DFT results

Q: What does HSEsol give for In1 Mg8 Se3 Te6 in P1?
A: The calculated minimum vertical gap between the valence and conduction bands is 1.38 eV, the calculated electronic band gap Eg with SOC included is 1.11 eV and the energy above the convex hull of competing phases is 69 meV per atom.

Q: What does r2SCAN+rVV10 give for the (100) surface of Cu2SiS3 in Cmc21?
A: The electron affinity (semilocal DFT) is 3.56 eV and the semilocal ionization energy is 5.08 eV.

Q: What does r2SCAN give for the N1 Si2 Th1 V2(102) surface in P4/mmm?
A: The surface energy per unit area is 1.81 J m⁻².

Task: estimate the HSE06 result for perovskite KMgF3 in Pm-3m.
Answer: calculated energy band gap 9.61 eV